bare Si(100) p(2x2) slab with tilted dimers, one impact of a neutral 25 eV Ne atom, incident along the normal, on a line that passes 1.79 Å from Si at the top and 0.84 Å from Si 1.4 Å below the top, slab at 0 K / PBEsol on r2SCAN geometries (remark: not checked against measurements; one trajectory, not a mean; too near zero to tell its sign) / lasting energy change (of the relaxed slab and whatever left it, at rest, over the untouched slab and the free projectile): 0.07 eV